Formula  Space group  Case  Method  Remark  Result
O monomer on Ni(100)  -  -  r2SCAN+rVV10  this method missed its lab check on barriers  hopping diffusion barrier in the easiest direction 0.806 eV
monoclinic HfO2  P21/c  Tc on Hf's site, charge -2, spin 1/2, about C1 symmetry, nucleus: O with 2 Hf at 1.98 to 2.08 Å and 1 Tc at 2.08 Å, 2.08 Å from the atom with the most spin  DD-PBE0 on HSE06 geometries  -  isotropic ¹⁷O hyperfine coupling a 2.26 MHz; axial ¹⁷O hyperfine coupling b (A∥ = a + 2b) -2.83 MHz; quadrupole coupling eQVzz/h of ¹⁷O -1.59 MHz; net spin on the atom (in its Voronoi cell) 0.024 electrons
α-GaN  -  Ca_Ga-Mg_Ga complex, charge -1, spin 1/2, about Cs symmetry, nucleus: Ga with 4 N at 1.94 to 1.95 Å, 3.35 Å from the atom with the most spin  HSE06  the isotropic part lacks core polarization  principal ⁶⁹Ga hyperfine value (smallest in size) -7.85 MHz; principal ⁶⁹Ga hyperfine value (middle in size) -9.16 MHz; principal ⁶⁹Ga hyperfine value (largest in size) -9.64 MHz
amorphous La2Hf2O7 network  -  reaction La-O + NH3 → La-NH2 + H-O of one molecule with one La-O bond, single representative site, r(La–O) = 2.57 Å, 6 O on the attacked La, 4 La on the leaving O, angles to the bond 97°/98°/146°  PBE0-D3(BJ) on r2SCAN+rVV10 geometries  a learned potential made the glass; the attacked bond doesn't fully break; a higher saddle may lie on the way  calculated gap of the cell at Γ (at the transition state) 5.21 eV
In monomer on Rh(111)  -  -  PBEsol  -  distance to the nearest Rh atom (at its lowest site) 2.70 Å; height above the clean surface's outermost atom (at its lowest site) 2.20 Å; Bader charge (at its lowest site) 0.48 e; magnitude of its Hirshfeld spin moment (at its lowest site) 0.00 μB; energy in the hcp hollow less that in the fcc hollow -0.018 eV
wurtzite AlN  P63mc  Be_Al-Sc_Al complex, charge +1, spin 1, about C1 symmetry, nucleus: Al with 4 N at 1.87 to 1.90 Å, 1.89 Å from the atom with the most spin  DD-PBE0 on HSE06 geometries  the isotropic part lacks core polarization  isotropic ²⁷Al hyperfine coupling a -13.8 MHz; axial ²⁷Al hyperfine coupling b (A∥ = a + 2b) 0.57 MHz
an adlayer of Al(CH3) on Al-terminated D023-ZrAl3(110)  -  1.47 nm² cell  rev-vdW-DF2  not checked against measurements  mean formation energy per adsorbate (0.7 per nm², against Al(s), CH4(g) and H2(g)) 0.15 eV; mean formation energy per adsorbate (4.1 per nm², against Al(s), CH4(g) and H2(g)) 0.10 eV; mean formation energy per adsorbate (5.4 per nm², against Al(s), CH4(g) and H2(g)) 0.09 eV; mean formation energy per adsorbate (8.2 per nm², against Al(s), CH4(g) and H2(g)) 0.20 eV; mean formation energy per adsorbate (9.5 per nm², against Al(s), CH4(g) and H2(g)) 0.33 eV; mean formation energy per adsorbate (10.2 per nm², against Al(s), CH4(g) and H2(g)) 0.41 eV
WF6 adsorbate on the W-terminated face of bare WC(0001)  -  adsorbed as the whole molecule, 1.14 per square nanometre  r2SCAN+rVV10  this method missed its lab check; at best metastable, as a reacted form is lower in r2SCAN+rVV10  adsorption energy (negative if bound) -1.83 eV
clean Pd(111) surface  -  N atom (bonded to 2 C and Hf, and to Pd of the surface; one of 2 alike) of intact adsorbed Hf(NMe2)4, coverage = 0.95/nm2  RPBE ΔSCF on r2SCAN+rVV10 geometries  its lab check passed, but had no case like this  core-level N 1s binding energy (from the Fermi level, calibrated to one measured line) 397.77 eV
4H-SiC  -  Al_Si-Al_Si complex, 4H polytype, charge 0, spin 1, on the quasi-cubic site of Si and the quasi-cubic site of Si, about Cs symmetry, nucleus: Al with 4 C at 1.96 to 2.00 Å, part of the defect, 1.99 Å from the atom with the most spin, mean of 2 alike  PBEsol on HSE06 geometries  the ground state is unsure; probably depends on the cell's size; the isotropic part lacks core polarization  isotropic ²⁷Al hyperfine coupling a -7.50 MHz; axial ²⁷Al hyperfine coupling b (A∥ = a + 2b) 1.99 MHz
interstitial O near the interface of amorphous SiO2 on monolayer MoS2  -  0.1 Å into the monolayer MoS2 from interface 1, bonded to 1 S at charge 0, bonded to 1 S at charge -2  HSE06+D3(BJ)  one site in one model; one charge is only metastable; includes a wider rearrangement of the stack; not converged with the cell's size; a charge may be bound only by the small cell; this method missed its lab check  vertical level above valence band of monolayer MoS2 (charge -2 to -1) 2.15 eV; relaxation energy after the vertical transition (charge -2 to -1) 0.23 eV; mass-weighted displacement ΔQ between the charge states (-1/-2) 2.7 amu^½ Å
InGaZnO4  P2/m  Al on Ga's site next to interstitial F, with its cations ordered, net spin 1 μB at charge 0 and 0 μB at charge -1  r2SCAN  -  mass-weighted displacement ΔQ between the charge states (0/-1) 1.60 amu^½ Å; largest displacement of an atom between the charge states (0/-1) 0.17 Å
amorphous SiO2 with 4.1 OH per nm²  -  band of the symmetric Si-Cl stretch of Cl bonded to Si (one mode per cell) at the reacting site before the step O-SiHCl2* + H2O → O-SiHCl(OH)* + HCl (earlier: SiHCl3 binds at O-H and loses Cl as HCl), 1.5 nm² cell  PBEsol  not checked against measurements; one small patch, and a learned potential made the glass; less sure, as it couples to atoms that were held; rough, from few k-points  infrared intensity (per cell, summed over both in-plane directions) 100 km/mol
interstitial O near the interface of Al2SiO5 on GaN(0001)  -  0.4 Å into the amorphous Al2SiO5 from interface 2, the N face, (000-1), of GaN against Al2SiO5, bonded to 1 H + 1 N at charge 0, bonded to 2 Al at charge -2  r2SCAN  one site in one model; a metastable level in HSE06; includes a wider rearrangement of the stack; the defect moves or rebonds away from this site; the same calculation in HSE06 missed its lab check  transition level above valence band of GaN (0/-1) 0.02 eV; transition level above valence band of GaN (-1/-2) 0.04 eV
corundum (Al2O3)  -  C_Al-Ge_Al complex, charge -1, spin 1/2, about C3 symmetry, nucleus: Al with 6 O at 1.84 to 1.98 Å, 3.1 Å from the atom with the most spin, mean of 3 alike  r2SCAN on HSE06 geometries  this charge is never the stable one  quadrupole coupling eQVzz/h of ²⁷Al 3.82 MHz; net spin on the atom (in its Voronoi cell) 0.002 electrons
gas-phase abstraction Ru(cod)(CO)3 + Cl → Ru(cyclo[CH2CH2CHCHCH2CHCHCH])(CO)3 + HCl  -  cod: 1,5-cyclooctadiene  PW6B95-D3(BJ)//ωB97X-D3(BJ)  the same calculation in ωB97M-V missed its lab check on activation energies  activation enthalpy at 298 K (from separated reactants, doublet path) -69.3 kJ/mol